the MoO2(CH3)Cl* fragmentation step giving MoO2Cl* + CH3* on an Mo(110) slab was studied in rev-vdW-DF2 (remark: this method puts whole depositions too far uphill), where its reaction energy with each species adsorbed separately equals -0.40 eV.

The etch step (*O)2(*S)SiF + H2O(g) → (*O)(*S)SiF(OH) + *OH (H2O breaking the Si-O back bond; S in place of one of the site's O neighbours) on SiO2(101) (α-cristobalite) with a surface hydroxyl density of 4.9 nm⁻² in the form of single silanols (1.63 nm² cell) was studied in RPBE//r2SCAN+rVV10 (remark: r2SCAN+rVV10 missed its lab check on barriers), where its intrinsic barrier from the adsorbed state equals 1.95 eV, its transition-state energy vs. reactants at infinite separation equals 1.63 eV and its reverse barrier equals 0.81 eV.

the β-Si3N4(0001) surface bearing 6.0 OH and 6.0 NH per nm², with adsorbed C2H4 (coverage 0.67 per nm², intact) was studied in r2SCAN+rVV10 (remark: the surface is metastable, as it has a lower form), where its shortest non-bonded adsorbate C to surface H distance equals 2.71 Å, its largest Δd(C-C) on adsorption equals 0.002 Å and its largest change in d(C–H) from the free to the adsorbed molecule equals 0.001 Å.

gaseous MoOBr⁻ (triplet, anion of: bromooxomolybdenum) was studied in B2GP-PLYP-D3(BJ)//ωB97X-D3(BJ) (remark: the singlet is spin-contaminated, so the true gap is probably about twice this; a ground state's spin is unsure), where its singlet–triplet electronic energy gap (ES − ET) equals 0.31 eV.

The initial uptake of trichloro(cyclopentadienyl)hafnium after the inhibitor butanethiol (100 Pa; a layer with a one-molecule gap in each cell wherever it stays) on clean Cu(111) compared with amorphous SiO2 with an OH density of 4.1 nm⁻² (precursor at 10 Pa) was studied in transition-state theory on optB88-vdW//r2SCAN+rVV10 (no better than guessing on published processes) (remark: r2SCAN+rVV10 missed its lab check on sticking probabilities; first steps on ideal surfaces, not a film's selectivity; one patch of a glass that a learned potential made; the limits are for a further step that takes 1 s or no time; the slab has a lower form; this approach missed its lab check on selectivity; uptake on SiO2 may be too low), where its lower limit of the common logarithm of the Cu(111)-to-SiO2 uptake-rate ratio at 150 °C equals -30.5, its lower limit of the common logarithm of the Cu(111)-to-SiO2 uptake-rate ratio at 250 °C equals -25.7, its log10(uptake rate on Cu(111) / uptake rate on SiO2) at 150 °C, upper limit equals -21.5 and its log10(uptake rate on Cu(111) / uptake rate on SiO2) at 250 °C, upper limit equals -17.5.

The N_O-H_i complex in argutite (GeO2) (charge +1, spin 1/2, about Cs symmetry) was studied in r2SCAN on HSE06 geometries, where its total spin population on the Ge atoms equals -0.03 electrons, its total spin population on the H atoms equals 0.00 electrons, its total spin population on the N atoms equals 0.87 electrons and its total spin population on the O atoms equals 0.15 electrons.

the reaction Al(CH3CH(CH2)CH3)2* + Co(tmeda)Cl2* → Al(CH3CH(CH2)CH3)2Cl* + Co(tmeda)Cl* on Al/Co-terminated CoAl(110) (tmeda: tetramethylethylenediamine) was studied in harmonic transition-state theory on r2SCAN+rVV10//rev-vdW-DF2 (remark: the same calculation in rev-vdW-DF2 missed its lab check on barriers; the energy of spin polarization is rev-vdW-DF2's; close to its periodic image, so may depend on the cell's size; no saddle, as the path falls straight to the products; the slab's lower magnetic state isn't used), where its base-10 logarithm of the per-site forward rate constant in s⁻¹ at 200 °C and unit coverages equals 13.0, its base-10 logarithm of the per-site forward rate constant in s⁻¹ at 300 °C and unit coverages equals 13.1, its base-10 logarithm of the per-site forward rate constant in s⁻¹ at 400 °C and unit coverages equals 13.1 and its log₁₀(k_−1/s⁻¹), reverse step, per site with θ = 1 for each reacting adsorbate, T = 300 °C equals 7.1.

Within ωB97M-V//ωB97X-D3(BJ), gaseous W(OH)3 (name: trihydroxotungsten) (remark: not checked against measurements; a ground state's spin is unsure) is found to have a vertical IE of 7.68 eV, an ionization energy (adiabatic) of 6.21 eV, an electron affinity at the fixed neutral geometry of 0.67 eV and an EA_ad of 0.84 eV.

A surface Co atom (bonded to 9 Co, and to C of the adsorbate; 0.1 Å above the adsorbate-free surface's top heavy atom; one of 2 alike) beside reacted AlEt3 (split into C4H10Al (on Co) and C2H5 (on Co)) on bare Co(0001) (coverage 1.19 per nm²) was studied in PBEsol ΔSCF on r2SCAN+rVV10 geometries (remark: its lab check passed, but had no case like this; its calibration, in a metal, may not carry over; other products may be lower; about the mean of a spin-split line), where its Co 2p3/2 core-electron binding energy (CEBE) from EF on a scale anchored to one measured line equals 778.22 eV.

An In atom (bonded to 5 O at 2.08 to 2.27 Å) in a-InGaZnO (In:Ga:Zn = 1:2:1) (defect-free, quenched sample 3) was studied in LAK on r2SCAN geometries (remark: such values missed their lab check, which had only other elements; a learned potential made the glass; the sign means little, as η is near 1), where its C_Q (e²qQ/h) of ¹¹⁵In equals -110 MHz.

Within B3LYP-D4/C-PCM, Si-Si scission by NH3(aq) (Si model cluster: Si(SiH3)(OH)2-SiH3) (3 further explicit waters, etchant at 1 mol/L, associative path) (remark: this method missed its lab check) is found to have a Gibbs energy change at 25 °C on going from the structure at the foot of the ωB97M-V barrier to the one at its top of 99.4 kJ/mol.

Within PBEsol + Landauer transport, the Ti-terminated rock-salt TiN(111) / fcc Rh(111) junction (listed from the bottom up, matched at 7:9 surface cells, strained by up to 0.9%, each crystal's close-packed rows turned from the last one's by 19°) (remark: the same calculation in r2SCAN missed its lab check on sharp joins of pure metals; an idealized interface) is found to have a specific resistance (resistance × area) of 0.788 fΩ m², an average electron reflection probability R from the lower TiN side of 45.9 %, a 1 − T̄ for electrons incident from the upper Rh (T̄ = mean transmission probability) of 67.2 % and a ballistic Landauer conductance per unit area of 0.7177 ×10¹⁵ S/m².

Within HSE06, interstitial Ti in monoclinic HfO2 (space group P21/c) (charge +3, spin 1/2, about C1 symmetry, nucleus: Ti with 6 O at 1.89 to 2.67 Å and 2 Hf at 2.57 to 2.69 Å, part of the defect and with the most spin) (remark: transition-metal guests' couplings missed their lab check; much of the isotropic part may be the PAW potential's error; the orbital term is left out, and may be large) is found to have a smallest-magnitude principal value of the ⁴⁷Ti hyperfine tensor of -3.33 MHz, a principal value of A(⁴⁷Ti) with the second-largest magnitude of 16.7 MHz, a ⁴⁷Ti principal hyperfine coupling constant (largest in magnitude) of 40.6 MHz and a core correction A1c to the isotropic ⁴⁷Ti HFCC of 46.9 MHz.

The reaction O-H* + MoO2Br2 → O-MoO2Br* + HBr at a full inhibitor layer of aniline (bound by aniline + OH* → C6H6N* + H2O; 4.5 per nm²) on amorphous Al2O3 with 7.2 OH per nm² (1.11 nm² cell, gas at 10 Pa) was studied in transition-state theory on optB88-vdW//r2SCAN+rVV10 (remark: not checked against measurements; from a constrained structure, not a true saddle; one patch of a glass that a learned potential made; the slab has a lower form; the top may be a constrained point on the way into the layer; with estimated vibrations), where its log10 of the net rate per site in s⁻¹ at 250 °C, ignoring competing reactions equals -14.8, its log10 of the net rate per site in s⁻¹ at 400 °C, ignoring competing reactions equals -11.7 and its log10 of the net rate per site in s⁻¹ at 550 °C, ignoring competing reactions equals -9.7.

Within r2SCAN, orthorhombic Pca2_1 ZrO2 with Al and Si on 12.5% and 6.25% of the cation sites and compensating V_O on 3.12% of the O sites (stress-free, one quasi-random Zr26Al4Si2O62 cell) (remark: not checked against measurements; the polar phase is strongly distorted) is found to have an average high-frequency dielectric constant ε∞ of 4.65.

The reaction Si-H* + SiH4 → Si-SiH3* + H2 on Si0.5Ge0.5(100)-(2×1) with the dangling bond of each dimer atom saturated by one H (1.22 nm² cell) was studied in HSE06-D3(BJ)//r2SCAN+rVV10 (remark: r2SCAN+rVV10 missed its lab check on barriers; one random arrangement of the alloy; other bonds change too), where its transition-state energy relative to the adsorbed state equals 2.25 eV and its ETS − E(separated reactants) equals 1.94 eV.